Compound, Method, Remark, Effective work function [eV]
hafnium oxide with a Mg3Nb overlayer, r2SCAN meta-GGA, a learned potential made the glass; this method failed a lab check: effective work function on HfO₂, 3.29
alumina with a Zn3Al overlayer, r2SCAN meta-GGA, a learned potential made the glass; this method failed a lab check: effective work function on HfO₂, 3.73
alumina with a Tc3Ru overlayer, r2SCAN meta-GGA, a learned potential made the glass; this method failed a lab check: effective work function on HfO₂, 4.10
Cu3Hf on amorphous ZrO2, r2SCAN meta-GGA, a learned potential made the glass; this method failed a lab check: effective work function on HfO₂, 3.86